First-principles data

Q: What does r²SCAN give for P63mc ZnO containing 2.6×10²¹ cm⁻³ of Pb_Zn substitutional defects (6.25% of Zn sites) (periodic dopants in charge state q = 0, undoped lattice parameters from r2SCAN, w/o SOC) (remark: not checked against measurements)?
A: The doping shift ΔE_v of the lowest-energy component of the split VB edge is -0.501 eV, the weight of the lowest split VBM level in the spectral function is 8 %, the doping-induced shift of the second-lowest sublevel of the split valence band edge is 0.069 eV and the spectral weight (SW) of the second lowest of the levels split from the top of the valence band is 77 %.

Q: What does GGA-PBEsol give for cation-codoped polar orthorhombic Hf0.5Zr0.5O2 containing Si (6.25% of cation sites) and Ce (6.25% of cation sites) (fully relaxed, single Hf14Zr14Si2Ce2O64 SQS) (remark: not checked against measurements)?
A: The a-axis lattice parameter is 5.281 Å, the lattice constant b is 5.055 Å and the c-axis lattice parameter is 5.065 Å.

Q: What does ωB97M-V//r2SCAN+rVV10 give for the reaction Sn* + 4 F* + 4 Htfac(g) → Sn vacancy + Sn(tfac)4(g) + 4 HF(g) (tfac = trifluoroacetylacetonate) at a top Sn atom (originally bonded to 5 O and 1 F) on fluorinated (110) surface of rutile SnO2 bearing 9.3 F atoms per nm² (1.29 nm^2 surface supercell) (remark: r2SCAN+rVV10 missed its lab check on which materials etch; sensitive to the slab's thickness; the last uptake includes an O atom's return to its site)?
A: The ΔE_overall per atom removed is 5.69 eV.

Task: estimate the RPBE result for Ni substituting for Al at the (211) twin boundary of θ-CuAl2 (solute coverage 1.36 atoms/nm²) (remark: not checked against measurements; may include another fault beside the boundary).
Answer: segregation energy relative to the equivalent site in bulk CuAl2 (negative if bound), most stable site -0.71 eV

Task: estimate the r²SCAN result for decohesion between adjacent (010) planes in Mo2C in Pbcn (ζ-Fe2N-type (a < c < b), cut across an interplanar spacing of 1.54 Å, both surfaces exposing Mo and C) (remark: r2SCAN probably overstates the clean faces' magnetism).
Answer: cleavage stress σ at an opening of 0.15 Å (unrelaxed) 24.9 GPa, cleavage stress σ at an opening of 0.3 Å (unrelaxed) 39.1 GPa, cleavage stress σ at an opening of 0.45 Å (unrelaxed) 45.8 GPa, cleavage stress σ at an opening of 0.6 Å (unrelaxed) 47.6 GPa, cleavage stress σ at an opening of 0.8 Å (unrelaxed) 45.5 GPa and cleavage stress σ at an opening of 1.05 Å (unrelaxed) 39.0 GPa

Q: What does rev-vdW-DF2 give for an ordered monolayer of the amine C18H39N (R-NH2 → RNH2*, R = octadecyl) on clean β-Ga2O3 (010) surface (1.46 molecules/nm², 1 per cell) (remark: not checked against measurements; the uncoated surface has a lower, rebuilt form)?
A: The grafting energy per molecule from the vapour onto the ungrafted surface (favourable when negative) is -3.34 eV and the SAM formation energy per area vs the unfunctionalized surface and gas-phase precursor (favorable when negative) is -4.9 eV/nm².

Task: estimate the r2SCAN+rVV10 result for the reaction NH2(g) + H* → NH3(g) (abstraction by a radical) at a surface C atom on H-covered 4H-SiC(000-1) (0.98 nm² cell) (remark: its k-points omit Γ, so the gap may be too wide).
Answer: vacuum-referenced LUMO level of the slab after the step and desorption of any gaseous product -2.99 eV

Q: What does PBEsol + Kubo-Greenwood give for randomly placed Al vacancies in Cu2Al3 in P-3m1 (6.0 per 100 lattice sites, or 10% of the Al sites, atoms at rest, averaged over directions) (remark: over 15% unsure, as the sampled cells differ)?
A: The residual electrical resistivity is 33.8 uOhm cm and the ratio of residual resistivity ρ_0 to defect content is 5.6 μΩ cm per % of sites.